Relaxed structures from a DFT study of Si on Hf's site near the interface of monoclinic HfO2(001) on amorphous SiO2

They can include metastable forms and reference structures, such as a clean host or a free molecule. Learned potentials proposed many of the starting structures, and made any amorphous part.

A periodic cell (Hf99O356Si79, charge +1, net moment 1 μB), relaxed in HSE06:
534
Lattice="11.5873 11.5557 0 -11.3424 11.5557 0 0 0 26.6217" pbc="T T T"
O -0.963 1.832 0.114
O 0.531 4.086 0.06
O 2.885 8.652 0.053
O -3.521 8.836 0.107
O 7.952 8.851 0.096
O -8.006 11.336 0.104
O 3.454 11.333 0.081
O -0.845 13.393 0.107
O 0.655 15.642 0.055
O 3.009 20.209 0.097
O 1.197 6.742 0.238
O 1.316 18.299 0.22
O -5.192 15.718 0.32
O 6.283 15.71 0.319
O -1.829 5.304 0.53
O 0.594 9.309 0.494
O -8.553 13.867 0.521
O 2.908 13.86 0.519
O -1.701 16.854 0.527
O 0.721 20.872 0.516
O -3.884 11.823 0.617
O 7.582 11.827 0.615
O 5.485 7.036 0.702
Hf -5.771 11.411 0.668
Hf 5.695 11.415 0.659
O -6.011 7.017 0.776
Hf 3.581 6.799 0.913
Hf 3.664 18.341 0.95
Hf -1.462 9.02 0.971
Hf -1.334 20.579 0.969
Hf 0.789 2.241 1.227
Hf 0.908 13.796 1.22
Hf -3.582 16.048 1.247
Hf -3.705 4.496 1.258
Hf -2.219 12.356 1.405
Hf 9.248 12.352 1.408
Hf -6.623 14.762 1.397
Hf 4.85 14.754 1.394
Hf 2.403 10.103 1.52
Hf 0.13 5.589 1.594
Hf -9.052 10.109 1.558
Hf 0.256 17.148 1.584
Hf -4.647 8.005 1.68
Hf 6.836 7.999 1.655
O 3.625 4.937 1.777
O -10.138 11.884 1.794
O 1.316 11.878 1.775
O -3.031 14.249 1.82
O 8.438 14.25 1.826
O 3.736 16.46 1.764
O -5.617 9.744 1.892
O 5.859 9.738 1.869
O -0.827 7.364 2.021
O -0.704 18.915 2.006
O -1.343 10.701 2.401
O 10.132 10.701 2.401
O -5.877 13.019 2.374
O 5.593 13.012 2.365
O -3.722 6.177 2.472
O 3.271 8.359 2.522
O 1.033 15.337 2.547
O -3.594 17.732 2.455
O 0.908 3.78 2.552
O -8.177 8.367 2.574
O -0.64 1.755 2.749
O -2.85 8.677 2.723
O 8.622 8.675 2.711
O -0.519 13.306 2.742
O -7.615 10.977 2.805
O 3.85 10.967 2.767
O -5.035 15.581 2.835
O 6.428 15.584 2.836
O 1.804 17.833 2.824
O 1.643 6.252 2.879
O -1.151 5.117 3.233
O 1.226 9.735 3.229
O -7.804 14.424 3.235
O 3.67 14.414 3.244
O -1.011 16.677 3.23
O -3.206 12.123 3.283
O 8.265 12.12 3.281
O 1.376 21.305 3.277
O -5.568 7.598 3.506
O 5.869 7.577 3.451
Hf 0.334 11.557 3.642
Hf 2.628 4.63 3.721
Hf -1.979 6.973 3.71
Hf 4.839 9.354 3.705
Hf -11.118 11.568 3.661
Hf -4.205 13.851 3.694
Hf 7.269 13.852 3.689
Hf 2.742 16.179 3.698
Hf -1.838 18.533 3.703
Hf -6.63 9.362 3.754
Hf -7.371 12.626 4.041
Hf 4.092 12.607 4.022
Hf 1.745 7.95 4.095
Hf -2.809 10.311 4.096
Hf 8.674 10.307 4.09
Hf 1.899 19.495 4.13
Hf -0.605 3.358 4.156
Hf -5.153 5.7 4.179
Hf -0.486 14.914 4.158
Hf -5.02 17.256 4.16
O 6.658 10.025 4.449
O 2.057 12.335 4.414
O -9.404 12.37 4.44
O -2.608 3.051 4.524
O 4.325 5.405 4.501
O -4.818 10.053 4.467
O -2.497 14.602 4.517
O 4.443 16.96 4.481
O -0.25 7.536 4.592
O -0.106 19.123 4.566
O -0.932 10.564 5.049
O 10.549 10.571 5.044
O 5.978 12.875 5.03
O 1.294 3.657 5.113
O -3.251 5.941 5.132
O 3.611 8.259 5.086
O -5.493 12.899 5.052
O 1.433 15.184 5.107
O -3.117 17.494 5.104
O -7.819 8.261 5.167
O -0.308 1.488 5.348
O 4.379 10.709 5.32
O -0.193 13.028 5.34
O -2.513 8.4 5.377
O -7.09 10.74 5.361
O 6.723 15.335 5.392
O -4.757 15.365 5.413
O 2.19 17.633 5.414
O -2.372 19.952 5.362
O 2.08 6.086 5.504
O 1.348 9.011 5.848
O -3.198 11.325 5.92
O 8.286 11.322 5.91
O 3.718 13.561 5.929
O -7.75 13.656 5.924
O 1.492 20.542 5.918
O -0.964 4.405 5.983
O 5.98 6.625 6.015
O -0.842 15.941 5.955
O -5.508 6.587 6.066
Hf 1.596 1.775 6.298
Hf -2.993 4.067 6.348
Hf -0.608 8.644 6.329
Hf -5.193 10.989 6.3
Hf 6.29 10.967 6.278
Hf 1.716 13.274 6.284
Hf -2.863 15.632 6.347
Hf -0.477 20.18 6.339
Hf 3.971 6.434 6.372
Hf 4.048 17.915 6.379
Hf 3.125 9.64 6.676
Hf -8.359 9.669 6.749
Hf -1.459 11.998 6.701
Hf 10.023 11.991 6.702
Hf 5.437 14.308 6.718
Hf 0.737 5.101 6.794
Hf -3.77 7.366 6.794
Hf -6.051 14.369 6.754
Hf 0.898 16.615 6.785
Hf -3.619 18.915 6.78
O 2.095 11.389 7.035
O -4.762 9.134 7.099
O 6.777 9.158 7.11
O -9.32 11.469 7.054
O 9.096 13.808 7.136
O 4.463 16.074 7.129
O 4.289 4.628 7.227
O -2.376 13.814 7.15
O -0.017 18.409 7.229
O -0.159 6.889 7.272
O 4.15 8.073 7.601
O 6.346 12.613 7.648
O -0.457 21.856 7.634
O 1.666 3.466 7.738
O -0.624 10.3 7.657
O -5.168 12.649 7.663
O 1.771 14.891 7.713
O -2.866 5.675 7.792
O -7.466 7.967 7.769
O -2.747 17.222 7.752
O 0.13 1.331 7.95
O -6.675 10.534 7.943
O 4.776 10.553 7.886
O -2.123 8.212 8.037
O 0.22 12.821 7.953
O -4.334 15.209 8.01
O 7.147 15.2 7.987
O 2.573 17.468 8.038
O -1.965 19.753 8.025
O 2.413 6.267 8.263
O 1.807 9.092 8.373
O -2.545 11.648 8.507
O 8.963 11.652 8.519
O 2.123 20.855 8.507
O 6.682 7.023 8.636
O -7.071 14.034 8.594
O 4.446 13.999 8.578
O -0.176 16.252 8.617
O -0.273 4.764 8.701
O -4.791 7.039 8.689
Hf 1.058 11.088 8.841
Hf -5.804 8.806 8.937
Hf 5.652 8.799 8.887
Hf -10.393 11.108 8.867
Hf -3.447 13.442 8.905
Hf 8.024 13.432 8.895
Hf 3.428 15.743 8.968
Hf 3.322 4.259 9.059
Hf -1.275 6.525 9.066
Hf -1.113 18.058 9.058
Si 2.015 7.638 9.152
Hf 9.367 9.831 9.344
Hf -2.099 9.861 9.342
Hf 4.822 12.127 9.257
Hf -6.655 12.167 9.294
Hf 0.156 2.89 9.393
Hf -4.38 5.198 9.441
Hf 0.274 14.436 9.37
Hf 2.6 19.107 9.446
O 2.797 11.848 9.544
Hf -4.259 16.778 9.46
O -4.069 9.549 9.712
O 7.392 9.532 9.709
O -8.634 11.765 9.683
O 5.203 16.45 9.84
O -1.834 2.46 9.863
O 0.589 7.301 9.921
O -1.711 13.959 9.89
O -6.228 16.415 9.933
O 0.648 18.65 9.915
O 6.703 12.398 10.24
O -0.098 21.659 10.195
O 2.026 3.066 10.308
O 3.067 8.207 10.276
O -0.176 10.065 10.253
O -4.771 12.392 10.257
O 2.138 14.668 10.305
O -2.512 5.361 10.411
O -7.05 7.718 10.389
O -2.37 16.894 10.363
O 0.446 0.945 10.536
O -6.322 10.208 10.522
O 5.129 10.219 10.459
O 0.568 12.511 10.524
O -4.014 14.822 10.538
O 7.444 14.837 10.528
O 5.048 7.626 10.637
O 2.933 17.107 10.634
O -1.811 7.866 10.715
O -1.66 19.435 10.736
O 2.874 5.385 10.79
O 8.951 10.935 11.129
O -2.489 10.971 11.112
O 4.415 13.011 11.117
O -7.033 13.14 11.115
O 2.234 20.358 11.118
O -0.102 15.397 11.246
O -0.189 3.755 11.328
O -4.783 6.089 11.517
Hf 2.425 12.647 11.49
Hf -9.036 12.668 11.531
Hf -2.248 3.604 11.593
Hf 7.041 10.433 11.566
Hf -4.406 10.463 11.588
Hf -2.144 15.194 11.58
Hf 4.794 17.445 11.617
O -4.572 17.548 11.601
Hf 0.229 19.765 11.713
Hf 4.714 5.841 11.751
Hf -0.063 8.367 11.784
Hf 3.909 9.306 11.817
Hf 10.738 11.488 11.828
Hf -5.218 13.749 11.8
Hf 6.232 13.726 11.784
Hf -7.598 9.404 11.905
O 2.637 10.737 11.923
Hf -0.739 11.61 11.853
Hf 1.643 4.389 12.047
Hf 1.664 16.08 12.034
O -3.942 8.748 12.339
Hf -3.123 7.002 12.371
O 7.489 8.755 12.384
O -8.415 11.076 12.377
O 5.098 15.38 12.448
Hf -2.944 18.583 12.422
O 1.687 7.77 12.575
O -6.397 15.354 12.602
O 1.577 18.377 12.566
O -0.347 21.353 12.708
O -0.57 9.93 12.779
O -1.72 13.215 12.833
O 9.746 13.16 12.802
O 2.652 14.368 12.824
O 2.532 2.755 12.933
O -4.14 12.224 12.872
O 7.294 12.199 12.871
O -7.47 7.632 12.994
O 5.322 10.544 13.002
O 7.744 14.601 13.021
O -2.057 4.963 13.062
O 4.178 7.678 13.083
O -5.974 10.434 13.098
O -10.644 12.149 13.127
O -3.755 14.624 13.05
O -2 16.482 13.094
O -1.042 7.187 13.187
O 0.834 12.241 13.167
O -0.857 18.597 13.184
O 3.102 5.527 13.26
O 3.386 16.877 13.274
O 0.583 5.213 13.466
Si 4.088 14.653 13.53
Si 2.729 7.075 13.6
O 4.917 13.168 13.591
Si 8.352 13.222 13.635
Si -7.346 14.498 13.625
Si 2.818 18.375 13.593
O -6.556 13.046 13.674
Si -3.119 13.265 13.665
O 0.582 16.287 13.652
Si -0.87 5.689 13.899
Si -0.758 17.108 13.945
Si 5.133 11.616 14.208
O -3.414 6.897 14.35
O 1.551 9.947 14.349
Si -6.275 11.492 14.281
O 1.724 21.315 14.259
Si -10.618 11.228 14.449
O -3.255 18.487 14.39
Si 0.783 11.384 14.538
O 3.827 11.172 14.996
O 2.321 7.511 15.11
O -7.488 10.9 15.123
O 10.815 10.996 15.067
O -0.721 11.1 15.119
O -7.507 15.044 15.083
O 3.977 15.036 15.052
O 2.411 18.907 15.066
O -3.172 13.237 15.283
O 8.282 13.199 15.253
O -5.161 11.721 15.412
O 6.231 11.747 15.368
O -0.972 5.364 15.481
O -2.48 9.086 15.506
O -0.935 16.913 15.544
Si 1.715 20.299 15.535
Si 1.609 8.892 15.581
O 8.952 9.118 15.586
Si -3.223 7.649 15.749
O -9.767 11.924 15.661
O 1.592 12.079 15.779
Si -3.105 19.215 15.801
O 0.164 20.154 15.934
O 0.071 8.716 16.021
Si -1.141 9.808 16.025
Si -0.983 21.31 16.019
Si 6.973 12.904 16.217
Si -8.555 11.054 16.31
Si 2.879 11.225 16.297
Si -4.466 12.902 16.256
O 6.776 7.837 16.437
O -4.662 7.86 16.422
O -5.397 14.231 16.424
O 6.084 14.261 16.405
Si -6.771 15.099 16.513
Si 4.713 15.142 16.474
O -9.059 9.548 16.693
O 2.468 9.7 16.709
O 4.897 16.725 16.723
O 4.767 5.114 16.793
O -2.398 6.85 16.919
Si -1.165 5.82 17.031
O -2.288 18.442 16.994
Si -1.072 17.387 17.081
O 0.186 6.542 17.537
O -1.353 10.327 17.52
O 10.277 10.305 17.517
O 3.588 11.964 17.528
O -7.844 14.484 17.533
O -6.862 7.708 17.645
O -7.935 11.833 17.566
O 3.658 14.591 17.553
O 0.299 18.095 17.562
O 4.572 7.679 17.653
O -4.145 12.33 17.729
O 7.299 12.309 17.678
Si -5.352 8.308 17.793
Si 6.072 8.301 17.794
Si 4.208 6.122 17.938
O -5.107 9.89 17.902
O 6.285 9.889 17.872
Si 4.341 17.703 17.899
O 2.634 5.967 18.144
O 2.765 17.562 18.118
O -1.416 4.655 18.171
O -1.311 16.227 18.228
Si -8.286 13.195 18.38
Si 3.224 13.292 18.389
O 1.481 1.639 18.691
Si 7.016 11.063 18.707
O 1.653 13.271 18.717
Si 1.21 6.359 18.766
Si -4.429 11.082 18.757
Si 1.343 17.916 18.773
Si -1.418 10.601 19.094
Si 10.059 10.565 19.081
O -4.786 7.668 19.182
O 6.651 7.693 19.193
O 5.124 17.19 19.212
O 4.996 5.644 19.261
O 8.457 10.661 19.343
O -3.001 10.73 19.45
O -0.578 11.933 19.423
O 10.83 11.918 19.477
O 1.322 7.717 19.611
O 1.454 19.269 19.628
Si -0.749 4.366 19.658
O 0.649 5.179 19.713
O -7.391 13.249 19.702
O 4.125 13.301 19.71
Si -0.613 15.93 19.694
O 0.797 16.728 19.722
Si 0.37 1.444 19.856
O -0.713 9.394 19.913
O -5.535 11.37 19.892
O 5.952 11.382 19.873
Si 0.525 13.021 19.855
O -0.601 20.925 19.937
O -0.436 2.825 19.97
Si -5.318 6.405 20.036
O -0.306 14.385 20.002
Si 6.153 6.426 20.06
O -4.089 5.419 20.314
O -3.946 17.009 20.325
Si 0.728 8.916 20.487
O -9.654 10.12 20.465
O 1.828 10.115 20.453
Si 0.849 20.462 20.503
Si -6.537 12.329 20.706
Si 4.954 12.339 20.696
O -1.676 4.848 20.894
O -1.534 16.413 20.936
O -10.169 12.548 21.211
O 1.309 12.54 21.209
Si -3.132 4.997 21.542
O -6.012 6.802 21.454
O 5.471 6.823 21.483
O -5.521 13.271 21.518
O 5.975 13.252 21.535
Si -9.278 11.23 21.598
Si 2.205 11.223 21.586
O -7.674 11.538 21.581
O 3.807 11.541 21.553
Si -3.004 16.559 21.555
O 0.544 8.472 22.038
O 5.355 15.737 21.989
O -6.101 15.754 21.993
O -3.584 15.137 22.14
O 0.68 20.018 22.056
O 7.884 15.14 22.152
Si 6.383 14.548 22.38
Si -5.086 14.552 22.374
Si 5.04 5.702 22.565
Si 5.16 17.246 22.553
O -3.16 6.184 22.669
O -3.043 17.731 22.696
O -9.76 10.6 23.031
O 1.727 10.585 23.02
O 3.541 5.814 23.091
O 3.672 17.375 23.103
Si 0.748 9.315 23.4
Si 0.868 20.874 23.412
O -5.454 5.843 23.834
O -5.272 14.027 23.905
O 6.193 14.036 23.914
O -5.344 17.406 23.859
Si -4.057 6.605 23.969
O -0.68 9.809 23.951
Si -3.944 18.163 23.988
O -0.57 21.348 23.953
O -4.332 8.167 24.245
O 7.134 8.173 24.243
O 10.278 12.245 24.332
O -1.201 12.252 24.334
O -0.239 2.982 24.429
O 1.713 4.648 24.359
O -0.105 14.541 24.419
O 1.838 16.23 24.369
Si 3.218 5.161 24.544
O -3.175 10.409 24.496
O 8.287 10.423 24.488
O 1.322 8.375 24.583
O -7.804 12.989 24.596
O 3.656 13.002 24.588
Si 3.347 16.733 24.561
O 1.462 19.959 24.602
O -0.738 5.503 24.767
Si -1.648 10.761 24.8
Si 9.816 10.76 24.797
O -0.627 17.055 24.761
Si -6.525 13.987 24.901
Si 4.936 13.996 24.902
O -7.19 15.445 24.926
O 4.273 15.454 24.941
Si 0.336 4.351 25.07
Si 0.459 15.913 25.066
Si -0.364 1.608 25.216
Si -0.246 13.169 25.209
O -3.306 6.024 25.286
Si -4.18 9.408 25.289
Si 7.285 9.419 25.281
O -3.193 17.587 25.308
O 3.437 6.212 25.69
O -5.509 10.194 25.715
O 5.955 10.204 25.703
O -10.202 12.644 25.69
O 1.257 12.644 25.681
O 3.575 17.78 25.71
Si -1.775 6.209 25.776
Si -1.653 17.766 25.777
O -1.315 7.712 26.021
Si -8.566 12.662 25.989
Si 2.893 12.664 25.978
O -1.191 19.269 26.019
Si 1.384 8.208 26.182
Si 1.513 19.778 26.198
O -1.489 10.76 26.419
O 9.978 10.761 26.416
O -6.128 13.391 26.376
O 5.332 13.389 26.373
